BEEF-vdW on rescaled rev-vdW-DF2 geometries run on O_Ru in Ru(10-11) (site depth 2.3 Å), O relaxes off the site (remark: the same calculation in rev-vdW-DF2 missed its lab check on pure metals; metastable, as the impurity lies over 1 eV lower away from the site) finished: incorporation energy of O in place of Ru (vs. gaseous H2O less H2 for O, crystalline Ru for the removed atom) = 3.90 eV, energy of the impurity at this site relative to the same kind of site 4.4 Å deep (negative means more stable here) = 0.04 eV
RPBE on rescaled rev-vdW-DF2 geometries run on Hf in place of one Co atom in the top plane of the ferromagnetic Co(0001) surface (remark: the same calculation in rev-vdW-DF2 missed its lab check on pure metals) finished: formation energy of substitutional Hf on the Co site, referenced to solid Hf and ferromagnetic solid Co = -0.53 eV, energy of the impurity at this site relative to the same kind of site 4.0 Å deep (negative means more stable here) = -0.59 eV
RPBE on rescaled rev-vdW-DF2 geometries run on W in place of one Nb atom in the top plane of the Nb(110) surface (remark: the same calculation in rev-vdW-DF2 missed its lab check on pure metals) finished: formation energy of substitutional W on the Nb site (referenced to the elemental solids) = 0.42 eV, energy of the impurity at this site relative to the same kind of site 4.6 Å deep (negative means more stable here) = 0.51 eV
r²SCAN+rVV10 on rescaled rev-vdW-DF2 geometries run on Nb in place of one Al atom 5.8 Å below the Al-terminated RuAl(100) surface (remark: the same calculation in rev-vdW-DF2 missed its lab check on pure metals) finished: formation energy of substitutional Nb on the Al site (referenced to the elemental solids) = -0.27 eV
rev-vdW-DF2 run on B in place of one Si atom in the top plane of the Si-terminated MnP-type RhSi(011) surface, axes b < a < c (remark: this method missed its lab check on pure metals) finished: ΔE_sub (B from BH3(g) − 3/2 H2(g), Si to Si(s)) = 0.26 eV, energy of the impurity at this site relative to the same kind of site 4.2 Å deep (negative means more stable here) = -0.53 eV
BEEF-vdW on rescaled rev-vdW-DF2 geometries run on stepped Ir(211) with one Ir atom at a depth of 0.7 Å replaced by B, B relaxes off the site (remark: the same calculation in rev-vdW-DF2 missed its lab check on pure metals) finished: ΔE_sub (B from BH3(g) − 3/2 H2(g), Ir to Ir(s)) = -0.29 eV, energy of the impurity at this site relative to the same kind of site 4.6 Å deep (negative means more stable here) = -1.01 eV
RPBE on rescaled rev-vdW-DF2 geometries run on single F-for-Si substitution 0.6 Å beneath the terminating Ni layer of δ-Ni2Si(100), axes b < a < c, F relaxes off the site (remark: the same calculation in rev-vdW-DF2 missed its lab check on pure metals; the clean slab may be magnetic) finished: substitution energy of F for Si (F referenced to gas-phase HF minus ½ H2, Si to solid Si) = 1.97 eV
r²SCAN+rVV10 on rescaled rev-vdW-DF2 geometries run on Al-terminated θ-CuAl2(001) slab with one H-for-Al substitution in its top atomic layer, H sits at the side of the vacancy, whose formation is included (remark: the same calculation in rev-vdW-DF2 missed its lab check on pure metals; metastable, as the impurity lies lower away from the site) finished: substitution energy (H taken from gaseous ½ H2, Al returned to solid Al) = 0.39 eV, energy of the impurity at this site relative to the same kind of site 4.7 Å deep (negative means more stable here) = -1.04 eV